Calculated properties

Q: What does r2SCAN ΔSCF on r2SCAN+rVV10 geometries give for a surface Zr atom (bonded to 6 O, and to Cl of the adsorbate; 1.7 Å below the adsorbate-free surface's top heavy atom) beside reacted HCl (split into Cl (on Zr) and H (on O)) on surface-hydroxylated m-ZrO2(-111) (4.5 OH_br/nm²) (θ = 0.75 nm⁻²) (remark: its lab check passed, but had no case like this; its calibration, in a metal, may not carry over; other products may be lower; less sure for a transition metal in a compound)?
A: The EB(Zr 3d5/2) (adsorbate-free surface E_vac = 0, calibrated to one experimental line) is 186.23 eV.